{"formula": "NbTa₆ (100) surface", "sg": "C2/m", "case": "t_film = 15.4 Å", "xc": "DFT (r2SCAN)", "surface energy per unit area [J m⁻²]": 2.7}
{"formula": "Au₂ScMg (112̄0) surface", "sg": "P6₃/mmc", "case": "t_film = 11.3 Å", "xc": "hybrid DFT (HSE06)", "remark": "doubtful: it includes the strain energy of another functional's geometry", "surface energy per unit area [J m⁻²]": 1.2}
{"formula": "Bi₃SnAu₃ (0001) surface", "sg": "R3̄", "case": "t_film = 11.3 Å", "xc": "MACE-MPA-0 (machine-learned potential)", "surface energy per unit area [J m⁻²]": 0.3}
{"formula": "Al₄Np (100) surface", "sg": "Imma", "case": "t_film = 4.4 Å", "xc": "DFT (r2SCAN)", "remark": "not the ground state", "surface energy per unit area [J m⁻²]": 1.2}